First-principles data

Crystal  System  Theory  Shortest C–Rh bond length between adsorbate and surface [Å]  Carbon–hydrogen bond length in the adsorbate [Å]  C–C bond length in the adsorbate [Å]  Carbon–oxygen bond length in the adsorbate [Å]
CHCO on O-precovered Rh(111) (6.0 O/nm²)  A = 1.01 nm²  rev-vdW-DF2  2.01  1.10  1.45  1.20